Simulation summary

| Formula | Space group | Method | d(Zr–O) for the 7th nearest O atom [Å] | k_stretch(Zr–O) for the 7th nearest O [eV/Å²] |
|---|---|---|---|---|
| monoclinic zirconia | P2_1/c | DFT (PBEsol) | 2.25 | 0.0 |